- elementary step CH2CHCH(CH2)O* + * → CH2CCH(CH2)O* + H* on Ir(100): r2SCAN+rVV10//rev-vdW-DF2 (remark: not checked against measurements) energy of reaction with all species adsorbed separately -0.13 eV